Simulation summary

r2SCAN gives hexagonal Tb₃Ni₇B₂ (space group P6₃/mmc, No. 194) a nearest-neighbour bond length d(Ni–B) of 2.03 Å, a distance between nearest nickel atoms of 2.51 Å and a nearest-neighbour bond length d(Tb–Ni) of 2.90 Å.